DFT results

r²SCAN+rVV10 predicts that a (0001)-oriented surface of Ba₂PtCu [R3m] (terminated by Ba over PtCu) has an averaged surface energy E_surf of 0.26 J m-2, a cleavage energy per unit area of 33.0 meV/Å² and an average isotropic surface stress (positive = tensile) of -0.2 N/m.

DFT (r2SCAN) predicts that a (111)-oriented surface of cordierite (Mg₂Al₄Si₅O₁₈) (terminated by a half layer of O over O and Mg) has an outward shift δz of outer O atoms with respect to mid-slab of -0.20 Å.

r²SCAN+rVV10 predicts that the (011) surface of ZrSnF6 [P2/c] (ending in F (out of ZrF) over F, F, Zr (out of ZrF) and SnF) has an outward shift δz of outer F atoms with respect to mid-slab of -0.02 Å.

r²SCAN with HSE06 band edges gives Ca vacancy in CaGeO3 [I41/a] (site 16f at 0.12 0.0 0.25, in the growth that favours it most) (remark: further charges may be stable) an E_form at the VBM (q = +4) of 3.52 eV, an E_form at the VBM (q = +2) of 3.07 eV, an E_form at the VBM (q = +1) of 3.64 eV, an E_form at the VBM (q = 0) of 4.58 eV, an E_form at the VBM (q = -1) of 5.61 eV and an E_form at the VBM (q = -2) of 7.71 eV.

DFT (r2SCAN) gives a (110)-oriented surface of CrNiB₃ [Cmcm] (terminated by a half layer of Cr over a half layer of Cr and Ni) a Cr magnetic moment (topmost sites, within atomic spheres) of 2.68 Bohr magnetons.

r²SCAN+U gives a (001)-oriented surface of Ba₂MnTaO₆ [I4/mmm] (terminated by a half layer of Ba over O) an outward shift δz of outer Ba atoms with respect to mid-slab of -0.35 Å.

hybrid DFT (HSE06) gives Al on Zn's site in ZnBe3Te4 [P-43m] a (+/−) charge transition level above the VBM of 2.46 eV and a (+/−) charge transition level below the CBM of 0.25 eV.

hybrid DFT (HSE06) predicts that a (112̄0)-oriented surface of CuPt-ordered InGaAs₂ [R3m] (terminated by InGaAs₂ over InGaAs₂, from the bulk band edges) has an ionization potential (IP) of 5.1 eV.

r²SCAN with HSE06 band edges gives O vacancy in Ca2GeO4 [Pnma] (site 8d at 0.16 0.54 0.28) (remark: further charges may be stable) a (2+/0) charge transition level above the VBM of 2.57 eV and a (2+/0) charge transition level below the CBM of 2.89 eV.

DFT (r2SCAN) predicts that a (100)-oriented surface of Y₄PtS₂ [Cmcm] (terminated by Y₄PtS₂ over Y₄PtS₂) has an azimuthally averaged tensile surface stress of 1.1 N/m.

DFT (r2SCAN) predicts that a (100)-oriented surface of Cr₃Al [Pm3̄n] (terminated by a half layer of Cr over Cr₂Al) has a specific surface energy of 1.8 J m-2.

hybrid DFT (HSE06) predicts that the S_N-B_Al complex in wurtzite aluminum nitride has a (+/−) charge transition level above the VBM of 5.13 eV and a (+/−) charge transition level below the CBM of 0.47 eV.

DFT (r2SCAN) gives a (100)-oriented surface of TbCu₄Ag [F4̄3m] (terminated by a half layer of Ag over 2 Cu) a specific surface energy of 1.5 J m-2.

DFT (r2SCAN) predicts that a (101̄1)-oriented surface of LiHg₃ [P6₃/mmc] (terminated by 2 Hg over LiHg) has an azimuthally averaged tensile surface stress of 0.7 N/m.

DFT (r2SCAN) predicts that a (112̄0)-oriented surface of KCaBe₂(BO₃)₂F [P3̄1c] (terminated by O over O and O, from the bulk band edges) has a CBM depth below vacuum of 1.9 eV.

DFT (r2SCAN) gives a disordered solid solution of Co₂Mn₀.₇₅Nb₀.₂₅Ga [Fm3̄m] an average volume per atom of 12 Å^3/atom.

DFT (r2SCAN) gives a (001)-oriented surface of UTeS [Pnma] (terminated by Te over U) a work function φ of 5.8 eV.

r²SCAN with HSE06 band edges predicts that a Zn_Si center in zinc silicate-III [Pnma] (remark: further charges may be stable) has a (−/2−) charge transition level above the VBM of 3.20 eV and a (−/2−) charge transition level below the CBM of 1.51 eV.

DFT (r2SCAN) gives a (100)-oriented surface of bismuth niobate [C2/c] (terminated by a half layer of Bi over O, from the bulk band edges) a CBM depth below vacuum of 2.1 eV.

DFT (r2SCAN) gives a (001)-oriented surface of ferruccite (sodium tetrafluoroborate) (terminated by F over NaBF₂) an outward shift δz of outer F atoms with respect to mid-slab of -0.02 Å.

DFT (r2SCAN) predicts that a V_Ti (q = 0) center in Ti₃Ru₄Ge [Pmmm] (site 2r at 0 0.5 0.25, Ti-rich) has an energy of formation of 3.9 eV.

DFT (r2SCAN) predicts that the (001) surface of Nb2GeSiSb2 [P-4m2] (ending in Sb over Nb) has a specific surface energy of 0.9 J m-2.

hybrid DFT (HSE06) predicts that a (11̄0)-oriented surface of C₁₁H₁₀Cl₂CuIN₂S₂ [P1̄] (terminated by H over HI, from the bulk band edges) has an ionization potential (IP) of 5.2 eV.

r²SCAN+rVV10 with HSE06 band edges gives a V_La center in La₃ZnGaSe₇ [P6₃] (in the growth that favours it most) an E_form at the VBM (q = +1) of 2.64 eV, an E_form at the VBM (q = 0) of 3.64 eV, an E_form at the VBM (q = -1) of 3.89 eV, an E_form at the VBM (q = -2) of 4.35 eV and an E_form at the VBM (q = -3) of 5.25 eV.

r²SCAN with HSE06 band edges predicts that a Cl_O center in lithiowodginite (LiTa₃O₈) (site 8f at 0.15 0.05 0.06) has a (+/0) charge transition level above the VBM of 4.50 eV and a (+/0) charge transition level below the CBM of 0.44 eV.

DFT (r2SCAN) predicts that a (101)-oriented surface of Pt₂CuZn [I4/mmm] (terminated by Zn over Pt) has a work function φ of 4.5 eV.

DFT (r2SCAN) predicts that the (10-12) surface of In2BP3O12 [P63/m] (ending in O (out of InO) over half a plane of O, half a plane of O, half a plane of O, half a plane of O, P, P, In (out of InO) and 2 O) has an outward shift δz of outer O atoms with respect to mid-slab of 0.07 Å.

DFT (r2SCAN) predicts that a disordered solid solution of Mg₀.₂₃₃Tb₀.₇₆₇S [Fm3̄m] has a formation enthalpy of -2.1 eV per atom.

DFT (r2SCAN) gives the (100) surface of La(SO4)Cl [P21/c] (ending in O over SO) an occupied surface-state energy relative to the VBM of 0.16 eV, a lowest empty surface level below the bottom of the conduction band of 0.25 eV and an azimuthally averaged tensile surface stress of 0.7 N/m.

r²SCAN+rVV10 with HSE06 band edges gives Ga vacancy in defect chalcopyrite ZnGa2Te4 [I-4] (site 2b at 0 0 0.5, in the growth that favours it most) an E_form at the VBM (q = +2) of 1.88 eV, an E_form at the VBM (q = -2) of 3.18 eV and an E_form at the VBM (q = -3) of 4.40 eV.

DFT (r2SCAN) gives a (010)-oriented surface of Hf₂Ni₃Rh₃ [Pmmm] (terminated by Hf₂Rh₂ over Ni₃Rh) a work function φ of 4.7 eV.

DFT (r2SCAN) gives a (111)-oriented surface of ytterbium hexaboride [Pm3̄m] (terminated by 3 B over Yb) a specific surface energy of 2.0 J m-2.